DFT results

(11-20) Nb4V2Mo3 surface (P-3m1), 4.5 Å slab by r²SCAN+SOC -> electron work function 4.47 eV
(110) LaY2Cu surface (P4/mmm), 7.4 Å slab by DFT (r2SCAN) -> electron work function 2.99 eV
SrLaAu3 (Cmcm), (001) surface, 6.9 Å film by hybrid DFT (HSE06) -> electron work function 3.11 eV
Ti3Sn (Cmcm), (110) surface, 15.0 Å film by DFT (LDA) -> electron work function 4.40 eV
K2OsBr6 (C2/m), (001) surface, 11.9 Å film by optPBE-vdW -> electron work function 5.29 eV
Ru3Co2Ni2 (Cm), (010) surface, 3.9 Å film by HISS (remark: doubtful: the run may have ended in a false, metastable or unconverged electronic or spin state) -> electron work function 4.22 eV
(110) TaPdZn2 surface (P4/mmm), 6.1 Å slab by hybrid DFT (HSE06) (remark: doubtful: the k-mesh, or the interpolation on it, may be too coarse) -> electron work function 4.36 eV
(110) ScZrRh2 surface (Fm-3m), 6.8 Å slab by DFT (r2SCAN) -> electron work function 4.08 eV
(010) CoAu5In4 surface (Cm), 4.4 Å slab by hybrid DFT (HSE06) -> electron work function 4.37 eV
Fe3Sn, (10-10) film, about 9 Å thick, with Pb for the outermost Sn by hybrid DFT (HSE06) (remark: doubtful) -> electron work function 4.26 eV
Au5Zn2Al2 (C2/m), (001) surface, 5.2 Å film by DFT-PBEsol -> electron work function 4.70 eV
(100) Ta2Si surface (Pnma), 13.4 Å slab by HSE12s -> electron work function 3.72 eV
Hf2ZnSi, film with its surfaces parallel to the (010) planes, approximately 9 Å thick, indexed in the ordered unit cell, with Hg on the outermost Zn sites by HSE03 -> electron work function 4.27 eV
(100) CoNi2Si6 surface (C2/m), 7.6 Å slab by DFT (r2SCAN) -> electron work function 4.98 eV
(110) Ti2WCu surface (P4/mmm), 8.9 Å slab by vdW-DF2 -> electron work function 4.17 eV
MoSn4S10 (C2/m), sheet, 1 layer by DFT (r2SCAN) (remark: doubtful: the cells may differ in a second way, such as a distortion that only some of them made, so their differences needn't come from the stated change) -> electron work function 6.37 eV
(10-10) Pt2Pd7 surface (P-62m), 6.6 Å slab by r²SCAN+SOC -> electron work function 5.42 eV
(101) La5PtZn4 surface (P4/mmm), 14.5 Å slab by vdW-DF2 -> electron work function 3.49 eV
(101) Zr2Sn surface (I4/mcm), 10.9 Å slab by HISS -> electron work function 3.59 eV
Zr5RhZn4 (P4/mmm), (110) surface, 4.7 Å film by DFT (r2SCAN) -> electron work function 3.88 eV
(0001) NiSe surface (P63/m), 5.6 Å slab by DFT-PBEsol -> electron work function 5.03 eV
(001) V3Zn2N surface (P4132), 8.1 Å slab by DFT (r2SCAN) -> electron work function 4.08 eV
(11-20) MgGa surface (P-6m2), 6.3 Å slab by HSE12 -> electron work function 3.46 eV
(100) NpOSe surface (P4/nmm), 3.8 Å slab by SOGGA (remark: doubtful) -> electron work function 4.72 eV
BaMg2Au (Cmcm), (001) surface, 16.8 Å film by DFT (LDA) -> electron work function 3.34 eV
(010) CaLaIrCu surface (Amm2), 10.1 Å slab by r²SCAN+SOC -> electron work function 3.24 eV
ScAg8 (I4/mmm), (110) surface, 12.2 Å film by HSEsol -> electron work function 4.09 eV
(101) WSi surface (P4/nmm), 11.0 Å slab by rev-vdW-DF2 -> electron work function 4.95 eV
(100) YAu2Al2 surface (I4/mmm), 8.2 Å slab by DFT (r2SCAN) -> electron work function 4.24 eV
Y2Pd4Sn (R-3m), (10-11) surface, 3.9 Å film by DFT-PBEsol -> electron work function 4.07 eV
La2PdGa10, film with its surfaces parallel to the (101) planes, approximately 13 Å thick, indexed in the ordered unit cell, with Al on the outermost Ga sites by HSE12s -> electron work function 4.08 eV
(110) IrRhZnSn surface (F-43m), 6.6 Å slab by r²SCAN+SOC -> electron work function 4.81 eV